Compound & Space group & System & Functional & Result \\
\hline
PbO$_2$ (lead dioxide) & C2/m, monoclinic & +3% uniaxial strain along [010], other dimensions held & PBEsol & wavenumber of the lowest-lying optical phonon at the Brillouin zone centre (negative if imaginary) 71.46 1/cm \\
Cs$_2$H$_5$KOZr & I4mm, tetragonal & +1% uniaxial strain along [100], other dimensions held & PBEsol & wavenumber of the lowest-lying optical phonon at the Brillouin zone centre (negative if imaginary) -103.3 1/cm; ε$_∞$ (isotropic average) 3.317; isotropically averaged refractive index n(λ → ∞) 1.821 \\